Within r2SCAN+rVV10//rev-vdW-DF2, the reaction CH3CH2I* → C2H5* + I* on Rh(111) precovered with 9.9 CO per nm² (1.01 nm² cell) (remark: the same calculation in rev-vdW-DF2 missed its lab check on clean surfaces' barriers; the slab's lower magnetic state isn't used) is found to have an E_a from the adsorbed reactant of 0.89 eV, a reverse activation energy relative to the separately adsorbed products of 1.24 eV and a difference in gas-referenced transition-state energy between the covered and clean surfaces (covered − clean) of 0.88 eV.